According to DFT (r2SCAN), the tetragonal V<sub>5</sub>Mo<sub>4</sub>Rh(101) surface (space group P4/mmm) (t<sub>film</sub> = 11.9 Å) has a surface energy of 3.1 J m-2. At the DFT-PBEsol level, the (100) surface of MgNb2S4 (space group Pnnm) (8.6 Å film) shows a surface energy of 1.6 J m-2.